{"compound": "dolomite-type BaSn(BO3)2", "lab value": "thermal conductivity = 5.4 W/(m K) (low-temperature cofired ceramic)", "method": "Boltzmann equation in the hybrid HSE06", "fractional contribution of the wave-like channel to κ_ph at T = 300 K (BTE, HSE06 force constants) [%]": 5.17, "κ_lat anisotropy (most conductive over least conductive direction) at T = 300 K in HSE06": 2, "smallest principal value of the lattice thermal conductivity tensor at 300 K (HSE06) [W m⁻¹ K⁻¹]": 2.77, "mean relative phonon linewidth at 300 K (HSE06) [%]": 2.1, "direction-averaged lattice thermal conductivity κ_lat at 300 K from the HSE06 phonon BTE [W m⁻¹ K⁻¹]": 4.61}